First-principles data

Mo [Im-3m], solute Al on the (110) surface, unreconstructed, with the step along [1-11], on the vicinal (5 4 -1) surface with terraces 11.5 Å wide, one Al per 8.1 Å of step, with Al in place of a step-edge Mo atom by DFT (PBEsol) (remark: converged only to about 0.04 eV) -> ΔΦ relative to the clean surface 0.00 eV
Cu [Fm-3m], solute Si on the (111) surface, unreconstructed, with the B step (close-packed, with a triangular microfacet), on the vicinal (332) surface with terraces 11.7 Å wide, one Si per 7.6 Å of step, with Si attached to the step as an adatom by DFT (PBEsol) (remark: converged only to about 0.04 eV) -> ΔΦ relative to the clean surface 0.15 eV
Ru (elemental ruthenium) [P6$_3$/mmc], N adatom on the (0001) surface, unreconstructed, with the B step (close-packed, with a triangular microfacet), on the vicinal (01-19) surface with terraces 10.5 Å wide on average, between A and B steps in turn, one N per 8.1 Å of step, with N at the step, bonded to 2 Ru of the step's edge by DFT (PBEsol) (remark: converged only to about 0.04 eV) -> ΔΦ relative to the clean surface 0.17 eV